[DFT (PBE)] GaBAs2 in P-4m2 (remark: doubtful: the cell and its end members may not have kept one structure): energy of mixing ΔE_mix (reference states: BAs and GaAs, both in space group F-43m) = 191.5 meV per atom